Computed values

crystal & space group & system & theory & remark & mean atomic volume [Å3/atom] \\
\hline
Ir2PdSi2 & P4/mbm & - & DFT (PBEsol) & - & 13.6 \\
In$_2$PdRh & P4/mmm & ordered P4/mmm structure with 67% unlike-atom pairs & MACE-MPA-0 (machine-learned potential) & doubtful: it relaxed to a cell whose proportions differ from the given one's by over 8% & 17.4 \\
Rh$_5$HfY$_4$ & P4/mmm & +1% uniaxial deformation along [001] & r2SCAN meta-GGA & - & 19.5 \\
AgYTe$_2$ & C2/m & - & LAK & - & 33.5 \\
SbSe$_2$ & C2/m & +2% biaxial strain parallel to (001) & PET-OMat-S+D3(BJ) (machine-learned potential) & - & 28.1 \\
SnGe2SSe5 & Cm & - & r2SCAN+D3(BJ) & - & 23.6 \\
In$_2$LiF$_6$ & P321 & - & r2SCAN meta-GGA & - & 13.9 \\
HgCd3S4 & R3m & - & GAM & - & 27.2 \\
ordered In$_{0.5}$Al$_{0.5}$Sb & Cm & - & AM05 & doubtful: it relaxed to a cell whose proportions differ from the given one's by over 8% & 25.0 \\
ScHfTaO6 & P-31c & -1.5% biaxial strain in the (0001) plane & DFT (PBEsol) & - & 11.8 \\
Al$_4$CuZnO$_8$ & F$\bar{4}$3m & under 4 GPa & DFT (PBEsol) & - & 9.3 \\
PtSn$_2$HfS$_8$ & P3m1 & +3.6% biaxial strain parallel to (0001) & rev-vdW-DF2 & - & 22.7 \\
ordered Ga$_{0.5}$Al$_{0.5}$Sb & P3m1 & - & PET-OMat-S+D3(BJ) (machine-learned potential) & - & 29.0 \\
Ru2As2TeSe & P-1 & at 4 GPa & HSE06 hybrid DFT & - & 18.0 \\
Ni7Hg & Fm-3m & - & MACE-MPA-0 (machine-learned potential) & - & 12.1 \\
BiAgRbCs & P2$_1$/m & - & MS0 & - & 42.6 \\